{"compound": "a-B2Ti2O7/4H-SiC stack", "method": "r2SCAN with hybrid band edges", "remark": "a learned potential made the glass; this method failed a lab check: barrier for electrons", "conduction band offset (B2Ti2O7 relative to 4H-SiC) [eV]": 0.559}
{"compound": "I-42d CuInS2(110) on Fd-3m Si(110)", "method": "r2SCAN+rVV10 with dielectric-dependent hybrid r2SCAN band edges", "remark": "this method missed its lab check", "conduction band offset E_c(CuInS2) − E_c(Si) [eV]": -0.42}
{"compound": "a-HfO2/InGaP2 stack", "method": "r2SCAN meta-GGA", "remark": "a learned potential made the glass; this method failed its lab check", "density ρ of the insulating film [g/cm3]": 8.912, "electronic contribution to the insulator's dielectric constant": 4.128}
{"compound": "W3Zr on amorphous HfSiO4", "method": "r2SCAN meta-GGA", "remark": "a learned potential made the glass", "work function of the separated electrode [eV]": 3.361, "unrelaxed W_ad [J/m2]": 2.087}
{"compound": "ScNiGa2 on Si(001)", "method": "r2SCAN meta-GGA", "interfacial energy γ [J/m2]": 0.82}
{"compound": "film of cubic TaN(100) on tetragonal MoO2(001)", "method": "r2SCAN+rVV10", "W_sep [J/m2]": 2.60, "shortest film–substrate distance [Å]": 1.89, "Φ(TaN) − Φ(MoO2) [eV]": -1.26}
{"compound": "Al(111)–IrSi(011) interface", "method": "r2SCAN+rVV10", "interfacial spacing d [Å]": 1.83}
{"compound": "Ga2AsP(100) [zincblende (110)]/LaOF(100) heterointerface", "method": "r2SCAN+rVV10 with HSE06 band edges", "valence band offset E_v(Ga2AsP) − E_v(LaOF) [eV]": 2.98, "conduction band offset E_c(Ga2AsP) − E_c(LaOF) [eV]": -1.65}
{"compound": "R-3c AlF3(10-14) on I-42d CuGaTe2(110)", "method": "r2SCAN+rVV10 with HSE06 band edges", "valence band offset E_v(AlF3) − E_v(CuGaTe2) [eV]": -7.39, "conduction band offset E_c(AlF3) − E_c(CuGaTe2) [eV]": 2.15}
{"compound": "Mo5Si3/Ge(110) Schottky junction", "method": "r2SCAN meta-GGA", "interfacial energy γ [J/m2]": 1.43}
{"compound": "ZrPtGe(101)/GaGeTe(0001)", "method": "r2SCAN+rVV10 with HSE06 band edges", "remark": "this method failed a lab check: a barrier's change between two metals on one substrate", "n-type barrier height [eV]": 0.32, "p-type barrier height [eV]": 0.49}
{"compound": "I41/amd HfSiO4(110) on Fm-3m TiN(100)", "method": "r2SCAN+rVV10", "remark": "this method missed its lab check", "static ε_zz of the film (z along the normal)": 11.4}
{"compound": "ScPd2Ga/In2AsP(110) Schottky junction", "method": "r2SCAN meta-GGA", "interfacial energy γ [J/m2]": 0.15}
{"compound": "Ge/AlxGa1−xAs (x = 0.9375) heterojunction, coherently strained to (110)-oriented Ge", "method": "HSE06 + spin-orbit coupling", "remark": "this method failed a lab check: barrier for electrons", "conduction band offset E_c(Al0.9375Ga0.0625As) − E_c(Ge) [eV]": 0.042}
{"compound": "HfS3(001)/ZnO(11-20) heterointerface", "method": "r2SCAN+rVV10 with HSE06 band edges", "valence band offset E_v(HfS3) − E_v(ZnO) [eV]": -0.35, "conduction band offset E_c(HfS3) − E_c(ZnO) [eV]": -0.94}
{"compound": "Ti3Ga on AlN(000-1)", "method": "r2SCAN meta-GGA", "interfacial energy γ [J/m2]": 1.52}
{"compound": "La2Sb/CdTe(001) Schottky junction", "method": "r2SCAN meta-GGA", "interfacial energy γ [J/m2]": -1.47}
{"compound": "a-Si0.6Ga0.4O1.8/Si stack", "method": "r2SCAN with hybrid band edges", "remark": "a learned potential made the glass; this method failed its lab check", "conduction band offset (Si0.6Ga0.4O1.8 relative to Si) [eV]": 1.903, "valence band offset (barrier for holes) [eV]": 4.294}
{"compound": "ErSi/InAlP2(001) Schottky junction", "method": "r2SCAN with HSE06 band edges", "remark": "this method failed a lab check: a barrier's change between two contacts on one III–V crystal; this method failed a lab check: a barrier's change between two nitrides or other such compounds on Si or Ge; 4f levels left out", "n-type barrier height [eV]": 0.68, "p-type barrier height [eV]": 1.56}
{"compound": "SrMg2As2(0001)/Si(111) heterointerface", "method": "r2SCAN+rVV10 with HSE06 band edges", "valence band offset E_v(SrMg2As2) − E_v(Si) [eV]": -0.26, "conduction band offset E_c(SrMg2As2) − E_c(Si) [eV]": 0.49}
{"compound": "Pm-3m CoGa(110) on P-1 Mg2V2O7(001)", "method": "r2SCAN+rVV10 with HSE06 band edges", "remark": "this method failed a lab check: a barrier's change between two metals on one substrate", "n-type barrier height [eV]": 0.49, "p-type barrier height [eV]": 3.73}
{"compound": "HfH2(101)/SrS2(112)", "method": "r2SCAN+rVV10 with HSE06 band edges", "remark": "this method failed a lab check: a barrier's change between two metals on one substrate", "n-type barrier height [eV]": 1.00, "p-type barrier height [eV]": 1.38}
{"compound": "InAs(100)/cubic CdSe(100) heterointerface, lattice match 3", "method": "r2SCAN+rVV10", "valence band offset E_v(InAs) − E_v(CdSe) [eV]": 0.45}
{"compound": "film of Ar(100) on CaSe(100)", "method": "r2SCAN+rVV10", "W_sep [J/m2]": 0.11, "shortest film–substrate distance [Å]": 3.45, "interface dipole potential [eV]": -0.08}